| compound | symmetry | theory | remark | hole effective mass (harmonic mean over directions) [mₑ] |
|---|---|---|---|---|
| SrYInSnO6 | R3, #146 | r2SCAN+D3(BJ)-ATM | doubtful | 2.584 |
| ScInSb2Se6 | Pm, #6 | mBJ | - | 0.686 |